DFT results

La2ZnTiO6 (space group P21/c) was studied in r2SCAN+rVV10, where its formation energy equals -3.34 eV per atom.
Within DFT-PBEsol, LaIrGe (space group P63/mmc) is found to have a density of states within about 0.2 eV of the Fermi energy of 0.801 states/eV per atom.
The (110) surface of tetragonal Ti-Mn-Rh compound Ti4MnRh3 (space group P4/mmm) (t_film = 8.4 Å) was studied in DFT-PBEsol, where its surface energy per unit area equals 2.35 J m-2.
A neutral v_Fe center (site 1 of 3) in tetragonal strontium ruthenium iron oxide Sr4RuFe3O12 (space group P4/mmm) (40-site supercell, all Δμ = 0 relative to the elemental phases) was studied in optPBE-vdW (remark: doubtful: it includes the strain energy of another functional's geometry), where its defect formation energy equals 4.03 eV.
TaNiAl2 (space group P4/mmm) was studied in HSE03+SOC, where its density of states within about 0.2 eV of the Fermi energy equals 0.337 states/eV per atom and its average band velocity magnitude at E_F equals 5.385 10⁵ m/s.
Within hybrid DFT (HSE06), the (010) surface of monoclinic Ag-Au-Sn compound AgAu3Sn (space group C2/c) (t_film = 14.8 Å) is found to have a density of states within about 0.2 eV of the Fermi energy of 0.232 states/eV per atom.
Within PET-OMat-S (machine-learned potential), Nb2RhAl3 (space group P63/mmc) is found to have a lowest q = 0 optical phonon frequency ν_opt (minus sign if imaginary) of 109.6 cm⁻¹.
A neutral v_Pt center (5-fold site) in tetragonal Ba-Pt-Ga compound BaPt2Ga2 (space group P4/nmm) (calculated in a cell of 30 atoms) was studied in DFT (r2SCAN), where its density of states within about 0.4 eV of the Fermi energy equals 0.491 states/eV per atom.
The (010) surface of monoclinic Pd-Au-In compound Pd4AuIn (space group C2/m) (t_film = 7.8 Å) was studied in r2SCAN+SOC, where its workfunction equals 4.84 eV.
Sb substituting for Pt in CaPt2O4 (space group P42/mmc) (1 in 8) was studied in hybrid DFT (HSE06), where its density of states within about 0.4 eV of the Fermi energy equals 0.267 states/eV per atom.
Within DFT (r2SCAN), the (100) surface of tetragonal strontium palladium nickel antimonide SrPdNiSb2 (space group P4/nmm) (t_film = 4.5 Å) is found to have a density of states within about 0.2 eV of the Fermi energy of 0.653 states/eV per atom.
Within SG4, the (110) surface of CaLaZn (space group I4mm) (7.6 Å film) is found to have a workfunction of 2.80 eV.
Within DFT-PBEsol, the (001) surface of orthorhombic Ni-Au-Cu compound NiAu6Cu5 (space group Immm) (t_film = 11.9 Å) is found to have a surface energy per unit area of 1.44 J m-2.
A neutral v_Cd center (next to 1 S and 3 Se) in monoclinic Cd3Zn3TeS3Se2 (space group Cm) (36-site supercell, all Δμ = 0 relative to the elemental phases) was studied in DFT-PBEsol (remark: doubtful: it relaxed to a cell whose proportions differ from the given one's by over 8%), where its defect formation energy equals 3.10 eV.
Nb substituting for Zr in Ba2ZrTiO6 (space group P4mm) (1 in 4) was studied in DFT-PBEsol, where its ΔE_sub equals 2.13 eV.
Within DFT (r2SCAN), tetragonal Ta-Pd-In-Ga compound TaPd9InGa (space group I4/mmm) is found to have a formation energy of -0.50 eV per atom.